Relaxed structures from a DFT study of these cases:
- interstitial C in TiSi2 (Cmcm)
- a neutral Si vacancy in TiSi2 (Cmcm); the lowest of the inequivalent Si sites
- C trapped at a vacancy of Si in TiSi2 (Cmcm); the lowest of the inequivalent Si sites
- a neutral Ti vacancy in TiSi2 (Cmcm)
- C trapped at a vacancy of Ti in TiSi2 (Cmcm)
- C migration by the interstitial mechanism in TiSi2 (Cmcm)

They can include metastable forms, forms that only their symmetry keeps from distorting, and reference structures, such as a clean host or a free molecule. Many lattices were held, and may come from another functional. Learned potentials proposed many of the starting structures, and made any amorphous part.

A supercell (1 C, 80 Si and 40 Ti atoms), relaxed in r2SCAN:
121
Lattice="-8.8213 6.7651 -7.1319 -8.8213 6.7651 7.1319 8.8213 6.7651 -7.1319" pbc="T T T"
Si -1.758 12.742 -11.586
Si -5.245 14.289 -9.858
Si -5.292 10.136 -9.816
Si -1.773 10.143 -9.79
Si 1.764 10.194 -9.76
Ti -3.525 12.128 -9.807
Ti -0.008 12.15 -9.788
Si -1.765 14.319 -9.804
Ti -7.057 14.94 -8.233
Si -5.268 16.947 -8.074
Ti -5.298 8.156 -8.026
Ti -1.783 8.163 -8.006
Ti 1.764 8.167 -8.018
Ti 5.311 8.163 -8.006
Si -7.057 10.138 -8.033
Si -3.54 10.146 -8.02
Si -0.011 10.153 -8.007
Si 3.539 10.153 -8.007
Si -5.304 12.734 -8.046
Si -1.778 12.747 -8.019
Ti -3.548 14.933 -8.03
Si -3.541 7.549 -6.24
Si -0.009 7.545 -6.24
Si 3.538 7.545 -6.24
Si 7.07 7.549 -6.24
Si -7.057 7.559 -6.24
Si -8.815 10.135 -6.24
Si -5.3 10.135 -6.24
Si -1.778 10.154 -6.24
Si 1.764 10.155 -6.24
Ti -7.058 12.091 -6.239
Ti -3.545 12.124 -6.24
Ti -0.011 12.14 -6.24
Si -8.802 14.312 -6.24
Si -5.313 14.313 -6.24
Si -1.788 14.322 -6.24
C -7.058 15.045 -6.241
Si -7.057 16.962 -6.239
Ti -8.813 18.87 -6.24
Si -0.011 5.946 -4.478
Si 3.539 5.946 -4.478
Si -3.535 5.977 -4.454
Ti -8.817 8.156 -4.455
Ti -5.298 8.156 -4.455
Ti -1.782 8.163 -4.474
Ti 1.764 8.167 -4.463
Ti 5.311 8.163 -4.475
Si -10.574 10.147 -4.461
Si -3.54 10.146 -4.461
Si -0.011 10.153 -4.473
Si 3.539 10.153 -4.473
Si -1.778 12.747 -4.462
Ti -10.567 14.933 -4.451
Ti -3.548 14.933 -4.451
Si -7.057 5.99 -4.444
Si -7.057 10.138 -4.447
Si -8.812 12.734 -4.434
Si -5.303 12.734 -4.434
Si -8.847 16.947 -4.406
Si -5.268 16.947 -4.406
Ti -7.057 14.94 -4.248
Si -3.52 3.378 -2.658
Si -0.001 3.371 -2.684
Ti -5.286 5.385 -2.656
Ti -1.768 5.363 -2.675
Ti 1.764 5.353 -2.697
Si -0.048 7.524 -2.726
Si -7.057 7.561 -2.662
Si -3.528 7.554 -2.672
Si -12.341 10.143 -2.69
Si -8.822 10.136 -2.665
Si -5.292 10.136 -2.665
Si -1.773 10.143 -2.69
Si 1.764 10.194 -2.721
Ti -10.59 12.128 -2.673
Ti -7.057 12.118 -2.652
Ti -3.525 12.128 -2.673
Ti -14.107 12.15 -2.693
Ti -0.008 12.15 -2.692
Si -12.35 14.319 -2.677
Si -1.765 14.319 -2.677
Si -8.87 14.289 -2.622
Si -5.245 14.289 -2.622
Ti 0.005 1.391 -0.894
Si -1.753 3.381 -0.888
Si -7.057 5.984 -0.881
Si -3.515 5.982 -0.887
Si 0.01 5.969 -0.914
Ti -8.831 8.162 -0.884
Ti -5.284 8.162 -0.884
Ti -1.746 8.168 -0.898
Si -10.594 10.148 -0.888
Si -7.057 10.143 -0.884
Si -3.521 10.148 -0.888
Si -0.025 10.181 -0.942
Si -12.357 12.742 -0.894
Si -8.832 12.711 -0.871
Si -5.283 12.711 -0.871
Si -1.758 12.742 -0.894
Si -15.879 12.755 -0.904
Si -3.515 3.389 0.892
Ti -5.282 5.375 0.892
Ti -1.748 5.359 0.892
Si -7.057 7.566 0.892
Si -3.505 7.557 0.892
Si -12.362 10.137 0.892
Si -8.829 10.142 0.892
Si -5.286 10.142 0.892
Si -1.752 10.137 0.892
Ti -14.123 12.105 0.892
Ti -10.597 12.127 0.892
Ti -7.057 12.127 0.892
Ti -3.517 12.127 0.892
Si -7.057 5.984 2.664
Si -3.515 5.982 2.67
Ti -8.831 8.162 2.667
Ti -5.283 8.162 2.667
Si -10.594 10.148 2.671
Si -7.057 10.143 2.666
Si -3.521 10.148 2.671
Si -7.057 7.561 4.446

A supercell (1 C, 80 Si and 40 Ti atoms), relaxed in r2SCAN:
121
Lattice="-8.8213 6.7651 -7.1319 -8.8213 6.7651 7.1319 8.8213 6.7651 -7.1319" pbc="T T T"
Si -1.836 12.763 -11.561
Si -5.3 10.13 -9.801
Si -1.774 10.147 -9.803
Si 1.763 10.161 -9.829
Ti -3.551 12.122 -9.789
Ti -0.002 12.141 -9.849
Si -5.3 14.317 -9.801
Si -1.772 14.328 -9.8
Ti -5.282 8.153 -8.023
Ti -1.751 8.173 -8.03
Ti 1.763 8.172 -8.025
Ti 5.277 8.173 -8.03
Si -7.058 10.155 -8.02
Si -3.522 10.151 -8.015
Si 0.009 10.164 -8.035
Si 3.518 10.163 -8.035
Si -5.299 12.742 -8.017
Si -1.755 12.731 -8.032
Ti -3.515 14.903 -8.03
Ti -7.058 14.952 -8.011
Si -5.241 16.883 -8.041
Si -3.481 7.55 -6.24
Si 7.007 7.55 -6.24
Si 0.008 7.553 -6.24
Si 3.519 7.553 -6.24
Si -7.058 7.953 -6.241
Si 1.763 10.146 -6.24
Si -8.835 10.158 -6.24
Si -5.281 10.158 -6.24
Si -1.749 10.152 -6.24
Ti -7.058 12.122 -6.24
Ti -3.522 12.136 -6.24
Ti 0.008 12.135 -6.24
Si -8.835 14.318 -6.24
Si -5.281 14.318 -6.24
Si -1.752 14.298 -6.24
Si -7.058 16.846 -6.24
C -7.057 18.724 -6.24
Ti -9.05 18.853 -6.241
Si -7.058 6.078 -4.565
Si 0.009 5.98 -4.455
Si 3.517 5.98 -4.455
Ti -8.834 8.153 -4.458
Ti -5.282 8.153 -4.458
Ti -1.751 8.173 -4.451
Ti 1.763 8.171 -4.456
Ti 5.277 8.173 -4.451
Si -10.594 10.151 -4.466
Si -7.058 10.155 -4.461
Si -3.523 10.151 -4.466
Si -8.817 12.742 -4.463
Si -5.299 12.742 -4.463
Ti -10.601 14.903 -4.451
Ti -3.515 14.903 -4.451
Ti -7.058 14.952 -4.47
Si -3.46 5.998 -4.429
Si 0.009 10.163 -4.446
Si 3.518 10.163 -4.446
Si -1.755 12.731 -4.448
Si -8.876 16.884 -4.439
Si -5.242 16.883 -4.439
Si -3.521 3.382 -2.671
Si 0.005 3.365 -2.669
Ti -5.293 5.376 -2.717
Ti -1.744 5.357 -2.657
Ti 1.763 5.364 -2.67
Si -7.058 7.569 -2.664
Si -3.523 7.563 -2.668
Si 0.005 7.552 -2.669
Si -12.342 10.147 -2.678
Si -8.816 10.13 -2.68
Si -5.3 10.13 -2.68
Si -1.774 10.147 -2.678
Si 1.763 10.161 -2.652
Ti -10.564 12.122 -2.692
Ti -7.058 12.129 -2.678
Ti -3.552 12.122 -2.692
Si -12.344 14.328 -2.68
Si -8.816 14.317 -2.68
Si -5.3 14.317 -2.68
Si -1.772 14.328 -2.68
Ti -14.114 12.141 -2.631
Ti -0.002 12.141 -2.631
Ti -0.013 1.388 -0.891
Si -1.772 3.386 -0.883
Si -7.058 5.969 -0.912
Si -3.54 5.966 -0.9
Si 0.004 5.977 -0.885
Ti -1.78 8.138 -0.898
Ti -8.816 8.15 -0.893
Ti -5.3 8.15 -0.893
Si -10.568 10.138 -0.902
Si -7.058 10.143 -0.893
Si -3.549 10.137 -0.901
Si -0.054 10.118 -0.909
Si -8.812 12.745 -0.894
Si -5.304 12.745 -0.894
Si -12.28 12.763 -0.92
Si -1.837 12.764 -0.92
Si -15.879 12.842 -0.783
Si -3.546 3.387 0.892
Ti -5.303 5.37 0.892
Ti -1.773 5.371 0.892
Si -7.058 7.532 0.892
Si -3.543 7.533 0.892
Si -12.3 10.082 0.891
Si -8.813 10.126 0.892
Si -5.303 10.126 0.892
Si -1.816 10.081 0.892
Ti -13.887 12.089 0.89
Ti -10.57 12.112 0.892
Ti -7.058 12.125 0.892
Ti -3.547 12.112 0.892
Si -7.058 5.969 2.696
Si -3.54 5.966 2.684
Ti -8.816 8.15 2.676
Ti -5.3 8.15 2.676
Si -10.568 10.137 2.685
Si -7.058 10.143 2.676
Si -3.548 10.137 2.685
Si -7.058 7.567 4.448

A supercell (1 C, 79 Si and 40 Ti atoms), relaxed in r2SCAN:
120
Lattice="-8.8213 6.7651 -7.1319 -8.8213 6.7651 7.1319 8.8213 6.7651 -7.1319" pbc="T T T"
Si -1.773 12.739 -11.59
Ti 0.049 12.145 -9.891
Si -5.296 10.136 -9.799
Si -1.759 10.15 -9.813
Si 1.764 10.136 -9.832
Ti -3.529 12.129 -9.806
Si -5.294 14.319 -9.803
Si -1.763 14.324 -9.816
Ti -5.305 8.154 -7.989
Ti -1.765 8.164 -8.024
Ti 1.765 8.168 -8.032
Ti 5.295 8.164 -8.024
Si -7.057 10.145 -8.01
Si -3.529 10.148 -8.023
Si 0.003 10.162 -8.043
Si 3.526 10.162 -8.043
Si -5.291 12.741 -8.021
Si -1.742 12.738 -8.047
Ti -7.057 14.933 -8.016
Ti -3.526 14.929 -8.024
Si -5.295 16.927 -8.005
Ti 0.007 12.135 -6.253
Si -1.751 14.315 -6.253
Si -3.528 7.559 -6.231
Si 0.002 7.554 -6.244
Si 3.527 7.554 -6.244
Si 7.058 7.559 -6.231
Si -8.829 10.149 -6.232
Si -5.284 10.149 -6.231
Si -1.755 10.148 -6.246
Si 1.765 10.146 -6.248
Ti -7.057 12.133 -6.237
Ti -3.515 12.138 -6.248
Si -8.826 14.317 -6.239
Si -5.287 14.317 -6.239
Si -7.057 16.901 -6.216
Ti -8.772 18.91 -6.157
Si -7.057 7.472 -6.143
Si -3.519 5.974 -4.458
Si 0.004 5.979 -4.457
Si 3.525 5.979 -4.457
C -7.057 6.431 -4.457
Ti -8.825 8.164 -4.458
Ti -5.288 8.164 -4.458
Ti -1.761 8.167 -4.458
Ti 1.765 8.164 -4.458
Ti 5.29 8.167 -4.458
Si -7.057 10.146 -4.458
Si -10.6 10.169 -4.458
Si -3.513 10.169 -4.458
Si 0.006 10.158 -4.458
Si 3.523 10.158 -4.458
Si -8.831 12.737 -4.458
Si -5.282 12.737 -4.457
Si -1.752 12.747 -4.457
Ti -10.594 14.926 -4.458
Ti -7.057 14.888 -4.458
Ti -3.52 14.926 -4.458
Si -8.808 16.899 -4.458
Si -5.305 16.899 -4.458
Ti -5.342 5.381 -2.76
Si -7.057 7.473 -2.772
Si -3.534 3.385 -2.682
Si 0.004 3.371 -2.667
Ti -1.763 5.364 -2.674
Ti 1.765 5.363 -2.67
Si -3.529 7.559 -2.684
Si 0.002 7.554 -2.671
Si -12.358 10.148 -2.669
Si -8.829 10.149 -2.683
Si -5.284 10.149 -2.684
Si -1.755 10.148 -2.669
Si 1.765 10.146 -2.667
Ti -14.12 12.135 -2.662
Ti -10.598 12.138 -2.668
Ti -7.057 12.133 -2.679
Ti -3.516 12.138 -2.667
Ti 0.007 12.135 -2.662
Si -12.362 14.315 -2.663
Si -8.826 14.317 -2.676
Si -5.287 14.317 -2.676
Si -1.751 14.315 -2.663
Ti 0.013 1.389 -0.857
Si -1.763 3.383 -0.891
Si -7.057 5.964 -0.928
Si -3.551 5.972 -0.916
Si -0.001 5.976 -0.889
Ti -8.808 8.154 -0.927
Ti -5.305 8.154 -0.926
Ti -1.766 8.164 -0.892
Si -10.584 10.148 -0.893
Si -7.057 10.145 -0.905
Si -3.529 10.148 -0.892
Si 0.003 10.162 -0.873
Si -15.878 12.729 -0.855
Si -12.371 12.738 -0.868
Si -8.822 12.741 -0.894
Si -5.291 12.741 -0.894
Si -1.742 12.738 -0.868
Si -3.537 3.384 0.886
Ti -5.299 5.37 0.879
Ti -1.777 5.373 0.884
Si -7.057 7.549 0.868
Si -3.541 7.549 0.879
Si -12.354 10.15 0.898
Si -8.817 10.136 0.885
Si -5.296 10.136 0.884
Si -1.759 10.15 0.898
Ti -10.584 12.129 0.891
Ti -7.057 12.129 0.887
Ti -3.529 12.129 0.891
Ti -14.162 12.145 0.975
Si -7.057 5.988 2.674
Si -3.54 5.982 2.674
Ti -8.813 8.157 2.675
Ti -5.301 8.157 2.674
Si -10.58 10.147 2.674
Si -7.057 10.148 2.674
Si -3.534 10.147 2.674
Si -7.057 7.549 4.481

A supercell (1 C, 80 Si and 39 Ti atoms), relaxed in r2SCAN:
120
Lattice="-8.8213 6.7651 -7.1319 -8.8213 6.7651 7.1319 8.8213 6.7651 -7.1319" pbc="T T T"
Si -1.741 12.755 -11.587
Si -5.293 10.152 -9.806
Si -1.746 10.155 -9.806
Si 1.804 10.207 -9.806
Ti -3.511 12.138 -9.806
Ti 0.047 12.135 -9.806
Si -5.293 14.324 -9.806
Si -1.737 14.332 -9.806
Ti -5.293 8.157 -8.011
Ti -1.75 8.161 -8.037
Ti 1.777 8.178 -8.026
Ti 5.28 8.178 -8.026
Si -7.068 10.151 -8.034
Si -3.518 10.151 -8.034
Si 0.01 10.151 -8.031
Si 3.529 10.245 -8.043
Si -5.293 12.748 -8.028
Si -1.741 12.755 -8.025
Ti -7.065 14.922 -8.034
Ti -3.52 14.922 -8.034
Si -5.293 16.896 -8.033
Si -7.111 7.468 -6.259
Si -3.474 7.468 -6.259
Si -8.831 10.142 -6.256
Si -1.754 10.142 -6.255
Si -5.293 10.189 -6.277
Ti -7.062 12.155 -6.256
Ti -3.523 12.154 -6.256
Si -7.055 16.897 -6.258
Si 0.003 7.563 -6.244
Si 3.529 7.573 -6.233
Si 7.055 7.563 -6.244
Si 1.766 10.132 -6.222
Ti 0 12.135 -6.239
Si -8.819 14.328 -6.236
Si -5.293 14.338 -6.247
Si -1.767 14.328 -6.236
Ti -8.821 18.9 -6.241
Ti -5.293 8.171 -4.673
Si -0.023 5.99 -4.455
Si 3.529 5.983 -4.451
Ti -8.813 8.171 -4.462
Ti -1.772 8.171 -4.461
Si -10.577 10.144 -4.459
Si -0.009 10.144 -4.459
Si -7.081 10.174 -4.504
Si -3.505 10.174 -4.504
Si -8.812 12.748 -4.456
Si -1.774 12.748 -4.456
Si -5.293 12.753 -4.471
Ti -7.044 14.943 -4.454
Ti -3.541 14.943 -4.454
Si -6.956 5.852 -4.445
Si -3.63 5.852 -4.446
Ti 1.756 8.157 -4.446
Ti 5.301 8.157 -4.446
Si 3.529 10.13 -4.446
Ti -10.571 14.926 -4.443
Si -8.812 16.916 -4.448
Si -5.293 17.01 -4.437
Si -3.568 3.442 -2.674
Si -0.019 3.39 -2.674
Ti -1.812 5.37 -2.674
Ti 1.747 5.372 -2.674
Si -7.021 7.457 -2.674
Si -3.564 7.457 -2.674
Si -0.027 7.567 -2.674
C -5.293 8.207 -2.674
Si -12.337 10.14 -2.674
Si -8.804 10.134 -2.674
Si -5.293 10.136 -2.673
Si -1.781 10.134 -2.674
Si 1.751 10.14 -2.674
Ti -14.114 12.12 -2.674
Ti -10.565 12.13 -2.674
Ti -7.043 12.103 -2.674
Ti -3.543 12.103 -2.674
Ti -0.02 12.13 -2.674
Si -12.344 14.325 -2.674
Si -8.803 14.332 -2.674
Si -5.293 14.315 -2.674
Si -1.782 14.332 -2.674
Ti -0.014 1.396 -0.905
Si -1.774 3.385 -0.9
Si -6.956 5.852 -0.902
Si -3.63 5.852 -0.902
Si -0.023 5.99 -0.893
Ti -8.813 8.171 -0.887
Ti -1.773 8.171 -0.887
Si -10.576 10.144 -0.889
Si -0.009 10.144 -0.889
Si -15.897 12.721 -0.923
Si -12.331 12.721 -0.923
Si -8.812 12.748 -0.891
Si -1.774 12.748 -0.891
Si -5.293 12.753 -0.877
Si -7.081 10.174 -0.843
Si -3.505 10.174 -0.843
Ti -5.292 8.171 -0.676
Ti -14.114 12.119 0.846
Si -3.531 3.367 0.91
Ti -5.293 5.354 0.937
Ti -1.764 5.37 0.893
Si -7.111 7.468 0.911
Si -3.474 7.468 0.912
Si -12.352 10.132 0.874
Si -8.831 10.142 0.908
Si -1.754 10.142 0.908
Si -5.293 10.189 0.929
Ti -10.586 12.135 0.891
Ti -7.062 12.154 0.908
Ti -3.523 12.154 0.908
Si -7.076 5.956 2.707
Si -3.51 5.956 2.707
Ti -8.835 8.161 2.689
Ti -5.293 8.157 2.663
Si -10.595 10.151 2.684
Si -7.068 10.151 2.686
Si -3.518 10.151 2.686
Si -7.063 7.56 4.458

A supercell (1 C, 80 Si and 39 Ti atoms), relaxed in r2SCAN:
120
Lattice="-8.8213 6.7651 -7.1319 -8.8213 6.7651 7.1319 8.8213 6.7651 -7.1319" pbc="T T T"
Si -1.748 12.742 -11.587
Si -5.293 10.137 -9.816
Si -1.768 10.135 -9.809
Si 1.725 10.157 -9.754
Ti -3.523 12.129 -9.81
Ti -0.012 12.131 -9.782
Si -5.293 14.308 -9.813
Si -1.764 14.322 -9.808
Si 3.529 10.236 -8.097
Si -5.292 16.886 -8.062
Ti -5.293 8.158 -8.024
Ti -1.775 8.155 -8.015
Ti 1.76 8.154 -8.012
Ti 5.298 8.154 -8.012
Si -7.052 10.15 -8.023
Si -3.533 10.15 -8.023
Si -0.022 10.138 -8.011
Si -5.292 12.74 -8.025
Si -1.768 12.755 -8.016
Ti -7.054 14.919 -8.033
Ti -3.531 14.919 -8.034
Ti 0.002 12.14 -6.254
Si -7.057 16.897 -6.267
Si -7.055 7.501 -6.227
Si -3.531 7.501 -6.228
Si -0.015 7.552 -6.238
Si 3.529 7.56 -6.238
Si 7.072 7.552 -6.238
Si -8.814 10.145 -6.234
Si -5.292 10.135 -6.233
Si -1.771 10.145 -6.234
Si 1.77 10.139 -6.242
Ti -7.051 12.141 -6.234
Ti -3.534 12.141 -6.234
Si -8.807 14.332 -6.234
Si -5.292 14.32 -6.24
Si -1.778 14.332 -6.234
Ti -8.794 18.898 -6.233
Si -0.016 5.976 -4.455
Si 3.529 5.968 -4.462
Ti -5.293 8.178 -4.451
Ti 1.759 8.157 -4.46
Ti 5.299 8.157 -4.46
Si -10.582 10.148 -4.469
Si -0.003 10.148 -4.469
Si 3.529 10.139 -4.471
Si -8.821 12.745 -4.462
Si -5.292 12.743 -4.452
Si -1.763 12.745 -4.462
Ti -10.59 14.923 -4.466
Si -8.825 16.922 -4.454
Si -7.017 5.921 -4.354
Si -3.568 5.921 -4.354
Ti -8.81 8.17 -4.445
Ti -1.775 8.169 -4.444
Si -7.054 10.154 -4.448
Si -3.531 10.154 -4.447
Ti -7.045 14.971 -4.441
Ti -3.54 14.971 -4.441
Si -5.293 16.966 -4.39
C -5.292 5.323 -4.287
Si 0.004 3.37 -2.677
Ti -1.752 5.365 -2.65
Ti 1.76 5.363 -2.678
Si 0 7.557 -2.676
Si -12.341 10.144 -2.69
Si 1.757 10.144 -2.69
Si -8.823 10.154 -2.674
Si -5.293 10.155 -2.668
Si -1.762 10.154 -2.674
Ti -14.114 12.125 -2.697
Ti -10.578 12.137 -2.691
Ti -7.058 12.145 -2.672
Ti -3.527 12.145 -2.672
Ti -0.007 12.137 -2.691
Si -12.352 14.337 -2.696
Si -8.821 14.329 -2.673
Si -5.292 14.312 -2.656
Si -1.764 14.329 -2.673
Si -3.489 3.392 -2.622
Si -7.061 7.557 -2.623
Si -3.525 7.557 -2.623
Si -6.944 5.88 -0.98
Si -3.641 5.881 -0.98
Ti 0.012 1.39 -0.883
Si -1.742 3.373 -0.879
Si 0.005 5.99 -0.884
Ti -8.844 8.178 -0.893
Ti -5.293 8.165 -0.884
Ti -1.741 8.178 -0.893
Si -10.59 10.159 -0.892
Si -7.066 10.156 -0.89
Si -3.52 10.156 -0.89
Si 0.005 10.159 -0.892
Si -8.83 12.74 -0.89
Si -5.293 12.736 -0.88
Si -1.755 12.74 -0.891
Si -15.906 12.754 -0.938
Si -12.321 12.754 -0.938
Ti -14.114 12.137 0.728
Si -7.068 7.491 0.847
Si -3.517 7.491 0.847
Si -3.534 3.374 0.889
Ti -5.293 5.363 0.892
Ti -1.765 5.374 0.878
Si -12.349 10.132 0.865
Si -8.83 10.145 0.893
Si -5.292 10.138 0.88
Si -1.755 10.145 0.893
Ti -10.612 12.133 0.899
Ti -7.065 12.138 0.896
Ti -3.519 12.138 0.896
Ti -5.293 8.151 2.648
Si -7.064 5.982 2.664
Si -3.521 5.982 2.664
Ti -8.816 8.158 2.666
Si -7.057 10.145 2.664
Si -3.528 10.145 2.664
Si -10.582 10.157 2.678
Si -7.055 7.572 4.436

A supercell (1 C, 80 Si and 39 Ti atoms), relaxed in r2SCAN:
120
Lattice="-8.8213 6.7651 -7.1319 -8.8213 6.7651 7.1319 8.8213 6.7651 -7.1319" pbc="T T T"
Si -1.745 12.75 -11.589
Si -5.284 10.138 -9.806
Si -1.753 10.146 -9.806
Si 1.824 10.191 -9.806
Ti -3.519 12.134 -9.806
Ti 0.036 12.134 -9.806
Si -5.288 14.312 -9.806
Si -1.753 14.327 -9.806
Ti -5.293 8.156 -8.013
Ti -1.77 8.159 -8.02
Ti 1.75 8.151 -8.014
Ti 5.276 8.197 -8.031
Si -7.047 10.147 -8.016
Si 0.004 10.149 -8.032
Si -3.526 10.151 -8.021
Si 3.475 10.188 -7.995
Si -5.287 12.742 -8.021
Si -1.745 12.75 -8.024
Ti -7.059 14.922 -8.03
Ti -3.525 14.923 -8.027
Si -5.287 16.902 -8.027
Si -7.063 16.892 -6.26
Si -7.07 7.492 -6.214
Si -3.533 7.522 -6.228
Si -0.004 7.56 -6.237
Si 3.524 7.569 -6.241
Si 7.057 7.564 -6.243
Si -5.292 10.147 -6.236
Si -1.762 10.138 -6.243
Si 1.758 10.127 -6.22
Si -8.823 10.152 -6.24
Ti -7.051 12.136 -6.235
Ti -3.523 12.145 -6.244
Ti 0.011 12.134 -6.244
Si -8.825 14.326 -6.243
Si -5.297 14.335 -6.24
Si -1.764 14.329 -6.237
Ti -8.811 18.899 -6.236
Si 0.017 5.983 -4.468
Si 3.534 5.977 -4.459
Ti -8.825 8.17 -4.452
Ti -5.309 8.184 -4.489
Ti -1.772 8.156 -4.452
Ti 1.762 8.156 -4.45
Ti 5.296 8.158 -4.453
Si -0.003 10.15 -4.453
Si 3.534 10.137 -4.454
Si -10.588 10.156 -4.471
Si -3.527 10.165 -4.458
Si -8.84 12.743 -4.468
Si -5.296 12.748 -4.459
Si -1.763 12.746 -4.46
Ti -10.591 14.924 -4.461
Ti -7.072 14.916 -4.467
Si -5.347 16.954 -4.485
Si -6.918 5.878 -4.397
Si -7.068 10.161 -4.45
Ti -3.546 14.962 -4.45
Si -8.817 16.914 -4.449
Si -3.752 5.993 -4.314
Si -3.519 3.342 -2.674
Si 0.03 3.356 -2.674
C -3.815 5.159 -2.675
Ti -1.659 5.35 -2.675
Ti 1.766 5.359 -2.674
Si -7.021 7.478 -2.674
Si 0.011 7.542 -2.674
Si -3.568 7.837 -2.675
Si -12.346 10.138 -2.674
Si 1.764 10.144 -2.674
Si -8.828 10.151 -2.674
Si -5.301 10.168 -2.674
Si -1.764 10.154 -2.674
Ti -14.113 12.127 -2.674
Ti -10.594 12.135 -2.675
Ti -3.529 12.141 -2.674
Ti -0.003 12.139 -2.674
Ti -7.07 12.15 -2.674
Si -12.353 14.323 -2.674
Si -8.83 14.321 -2.674
Si -5.319 14.317 -2.674
Si -1.76 14.323 -2.674
Si -6.918 5.878 -0.951
Si -3.751 5.994 -1.035
Ti 0.009 1.388 -0.885
Si -1.736 3.376 -0.888
Si 0.016 5.983 -0.881
Ti -8.825 8.17 -0.897
Ti -5.309 8.184 -0.86
Ti -1.772 8.156 -0.896
Si -0.003 10.15 -0.896
Si -10.588 10.156 -0.877
Si -7.068 10.161 -0.899
Si -3.527 10.165 -0.891
Si -15.882 12.742 -0.9
Si -12.347 12.747 -0.889
Si -8.84 12.743 -0.88
Si -5.296 12.748 -0.89
Si -1.763 12.746 -0.888
Ti -1.793 5.385 0.844
Si -3.532 3.389 0.889
Ti -5.3 5.364 0.925
Si -7.07 7.492 0.865
Si -3.533 7.523 0.88
Si -5.291 10.147 0.888
Si -1.762 10.139 0.894
Si -12.353 10.154 0.895
Si -8.823 10.152 0.891
Ti -14.121 12.129 0.858
Ti -10.615 12.15 0.941
Ti -7.051 12.136 0.887
Ti -3.523 12.145 0.896
Si -7.06 5.976 2.684
Si -3.526 5.982 2.672
Ti -8.812 8.153 2.668
Ti -5.293 8.156 2.664
Si -10.557 10.141 2.671
Si -7.047 10.147 2.667
Si -3.526 10.151 2.673
Si -7.052 7.557 4.458
